At the DFT-r2SCAN level, intermetallic Zn<sub>2</sub>InGa<sub>2</sub> in I4/mmm, #139 (remark: metallic, and in good metals electrons carry most of the heat) shows a bulk modulus divided by modulus of rigidity of 2.34, a longitudinal speed of sound of 3.70 km s⁻¹, a transverse speed of sound of 1.93 km s⁻¹, a mean sound velocity v<sub>m</sub> of 2.16 km s⁻¹, a Debye temp. of 242 K and a minimum lattice thermal conductivity of 0.60 W/mK.
At the DFT-r2SCAN level, intermetallic MgRuPtSn in Pmmm, #47 (remark: metallic, and in good metals electrons carry most of the heat) shows a bulk modulus divided by modulus of rigidity of 2.23, a longitudinal speed of sound of 4.83 km s⁻¹, a transverse speed of sound of 2.56 km s⁻¹, a mean sound velocity v<sub>m</sub> of 2.86 km s⁻¹, a Debye temp. of 338 K and a minimum lattice thermal conductivity of 0.87 W/mK.
According to DFT-r2SCAN, intermetallic NbPd<sub>4</sub>Au<sub>3</sub> in I4/mmm, #139 (remark: metallic, and in good metals electrons carry most of the heat) has a bulk modulus divided by modulus of rigidity of 3.36, a longitudinal speed of sound of 4.15 km s⁻¹, a transverse speed of sound of 1.92 km s⁻¹, a mean sound velocity v<sub>m</sub> of 2.16 km s⁻¹, a Debye temp. of 254 K and a minimum lattice thermal conductivity of 0.70 W/mK.
According to DFT-r2SCAN, PbZrO<sub>3</sub> (lead zirconium oxide) in Imma, #74 has a bulk modulus divided by modulus of rigidity of 2.14, a longitudinal speed of sound of 5.70 km s⁻¹, a transverse speed of sound of 3.06 km s⁻¹, a mean sound velocity v<sub>m</sub> of 3.41 km s⁻¹, a Debye temp. of 420 K and a minimum lattice thermal conductivity of 1.1 W/mK.
At the DFT-r2SCAN level, K4Cu4OCl10 in C2/c shows a bulk modulus divided by modulus of rigidity of 2.45, a longitudinal speed of sound of 3.08 km s⁻¹, a transverse speed of sound of 1.58 km s⁻¹, a mean sound velocity v<sub>m</sub> of 1.77 km s⁻¹, a Debye temp. of 181 K and a minimum lattice thermal conductivity of 0.41 W/mK.
According to DFT-r2SCAN, Cr2MnFeAl2 in P4mm (remark: metallic, and in good metals electrons carry most of the heat) has a bulk modulus divided by modulus of rigidity of 1.54, a longitudinal speed of sound of 5.81 km s⁻¹, a transverse speed of sound of 3.43 km s⁻¹, a mean sound velocity v<sub>m</sub> of 3.80 km s⁻¹, a Debye temp. of 473 K and a minimum lattice thermal conductivity of 1.2 W/mK.
According to DFT-r2SCAN, strontium rhodium arsenide (SrRh<sub>5</sub>As<sub>2</sub>) in Immm, #71 (remark: metallic, and in good metals electrons carry most of the heat) has a bulk modulus divided by modulus of rigidity of 2.39, a longitudinal speed of sound of 5.09 km s⁻¹, a transverse speed of sound of 2.64 km s⁻¹, a mean sound velocity v<sub>m</sub> of 2.95 km s⁻¹, a Debye temp. of 343 K and a minimum lattice thermal conductivity of 0.88 W/mK.
At the r2SCAN+U level, barium lanthanum iron oxide (BaLaFeO<sub>4</sub>) in I4mm, #107 shows a bulk modulus divided by modulus of rigidity of 1.88, a longitudinal speed of sound of 5.50 km s⁻¹, a transverse speed of sound of 3.07 km s⁻¹, a mean sound velocity v<sub>m</sub> of 3.41 km s⁻¹, a Debye temp. of 417 K and a minimum lattice thermal conductivity of 1.1 W/mK.
According to DFT-r2SCAN, intermetallic SrCa<sub>6</sub>Ag<sub>2</sub> in C2/m, #12 (remark: metallic, and in good metals electrons carry most of the heat) has a bulk modulus divided by modulus of rigidity of 2.94, a longitudinal speed of sound of 3.31 km s⁻¹, a transverse speed of sound of 1.60 km s⁻¹, a mean sound velocity v<sub>m</sub> of 1.80 km s⁻¹, a Debye temp. of 161 K and a minimum lattice thermal conductivity of 0.33 W/mK.
At the r2SCAN+rVV10 level, SnSiSe<sub>4</sub> in P-42c, #112 shows a bulk modulus divided by modulus of rigidity of 2.19, a longitudinal speed of sound of 3.21 km s⁻¹, a transverse speed of sound of 1.71 km s⁻¹, a mean sound velocity v<sub>m</sub> of 1.91 km s⁻¹, a Debye temp. of 188 K and a minimum lattice thermal conductivity of 0.40 W/mK.
According to DFT-r2SCAN, intermetallic MnPt<sub>2</sub>Cu in I4/mmm, #139 (remark: metallic, and in good metals electrons carry most of the heat) has a bulk modulus divided by modulus of rigidity of 2.46, a longitudinal speed of sound of 4.46 km s⁻¹, a transverse speed of sound of 2.29 km s⁻¹, a mean sound velocity v<sub>m</sub> of 2.57 km s⁻¹, a Debye temp. of 316 K and a minimum lattice thermal conductivity of 0.86 W/mK.
At the DFT-r2SCAN level, Mo<sub>3</sub>InLiK<sub>2</sub>O<sub>12</sub> in P2<sub>1</sub>, #4 shows a bulk modulus divided by modulus of rigidity of 1.88, a longitudinal speed of sound of 4.34 km s⁻¹, a transverse speed of sound of 2.42 km s⁻¹, a mean sound velocity v<sub>m</sub> of 2.70 km s⁻¹, a Debye temp. of 314 K and a minimum lattice thermal conductivity of 0.78 W/mK.
According to r2SCAN+rVV10, Ge1 S1 Se3 Zr1 in Cmc21 has a bulk modulus divided by modulus of rigidity of 1.48, a longitudinal speed of sound of 3.46 km s⁻¹, a transverse speed of sound of 2.07 km s⁻¹, a mean sound velocity v<sub>m</sub> of 2.29 km s⁻¹, a Debye temp. of 236 K and a minimum lattice thermal conductivity of 0.51 W/mK.
According to DFT-r2SCAN, intermetallic BaSr<sub>4</sub>Mg<sub>5</sub> in P4/mmm, #123 (remark: metallic, and in good metals electrons carry most of the heat) has a bulk modulus divided by modulus of rigidity of 1.71, a longitudinal speed of sound of 3.61 km s⁻¹, a transverse speed of sound of 2.07 km s⁻¹, a mean sound velocity v<sub>m</sub> of 2.30 km s⁻¹, a Debye temp. of 204 K and a minimum lattice thermal conductivity of 0.38 W/mK.
According to r2SCAN+rVV10, La<sub>2</sub>OSe<sub>2</sub> in Pnma, #62 has a bulk modulus divided by modulus of rigidity of 2.42, a longitudinal speed of sound of 3.97 km s⁻¹, a transverse speed of sound of 2.05 km s⁻¹, a mean sound velocity v<sub>m</sub> of 2.30 km s⁻¹, a Debye temp. of 233 K and a minimum lattice thermal conductivity of 0.52 W/mK.
According to DFT-r2SCAN, SrSiF in R-3m, #166 has a bulk modulus divided by modulus of rigidity of 1.54, a longitudinal speed of sound of 5.80 km s⁻¹, a transverse speed of sound of 3.42 km s⁻¹, a mean sound velocity v<sub>m</sub> of 3.79 km s⁻¹, a Debye temp. of 411 K and a minimum lattice thermal conductivity of 0.93 W/mK.